Simulation summary

[RPBE on rescaled PBEsol geometries] Co (cobalt) (Fm-3m, No. 225), ledge along [011] on the (100)-oriented surface, unreconstructed, one layer high, from the vicinal (5 -1 1) surface with terraces 6.1 Å wide (remark: such dipoles came out smaller than the few measured ones): dipole moment per step-edge period μ_step (positive for a work function decrease) = 0.052 D